Li-substituted Pbca ZrO₂ (antipolar orthorhombic), Li/(all cations) = 6.25%, compensating O vacancy site fraction = 4.69% (relaxed lattice parameters and positions (zero stress), one Zr₃₀Li₂O₆₁ SQS, no configurational averaging) was studied in r²SCAN (remark: not checked against measurements), where its shortest pseudocubic lattice parameter equals 5.034 Å, its intermediate-length cell edge in the pseudocubic setting equals 5.137 Å and its longest pseudocubic lattice constant equals 5.251 Å.
Within r²SCAN, non-polar orthorhombic (Pbcn) HfO2 with Mn on 3.12% of the cation sites and compensating vacancies on 1.56% of the O sites (stress-free, one quasi-random Hf31MnO63 cell) (remark: not checked against measurements) is found to have a shortest pseudocubic lattice parameter of 4.906 Å, an intermediate-length cell edge in the pseudocubic setting of 5.227 Å and a longest pseudocubic lattice constant of 5.733 Å.
Within GGA-PBEsol, antipolar Pbca HfO₂ doped with 75 cat.% Zr that successively fills adjacent cation planes perpendicular to the b axis of the polar phase (unstrained Zr₂₄Hf₈O₆₄ supercell) is found to have a shortest pseudocubic lattice parameter of 5.014 Å, an intermediate-length cell edge in the pseudocubic setting of 5.065 Å and a longest pseudocubic lattice constant of 5.240 Å.
Within LDA, oxygen-deficient tetragonal Hf₀.₅Zr₀.₅O₂ (P42/nmc), 1.56% of O sites vacant with no charge compensation (-2% biaxial strain relative to the polar phase's (001) plane, lowest-energy orientation for this phase, one Hf₁₆Zr₁₆O₆₃ SQS cell) (remark: not checked against measurements) is found to have a shortest pseudocubic lattice parameter of 4.897 Å, an intermediate-length cell edge in the pseudocubic setting of 5.093 Å and a longest pseudocubic lattice constant of 5.120 Å.